| crystal | system | theory | result |
|---|---|---|---|
| Rh(cyclo[C(CHCH3)CHCHCHCH]) adsorbed on Rh(111) precovered with 3.0 I per nm² | slab area 1.01 × 10⁻¹⁴ cm² per cell | rev-vdW-DF2 | Bader charge on the adsorbate (net) -0.12 e; change in surface work function after adsorption -0.50 eV; highest unscaled harmonic adsorbate frequency ω_max 3085 1/cm |
| TaCl5 adsorbed on bare α-quartz SiO2(0001), closed by siloxane bridges | coverage 0.70 per nm², intact | r2SCAN+rVV10 | Bader charge on the adsorbate (net, positive for electron loss) 0.01 e; adsorption-induced vacuum level shift -0.09 eV |